Calculated properties

La4Ni3Sn8 (Pmm2) by DFT (PBE) → a-axis length 4.560 Å, lattice parameter b 4.566 Å, cell length c 18.06 Å
hexagonal strontium platinum antimonide (SrPtSb) (P$\bar{6}$m2), +1.5% (0001) biaxial strain by DFT (PBEsol) → lowest zone-centre optic mode frequency (negative when imaginary) 79.01 cm^-1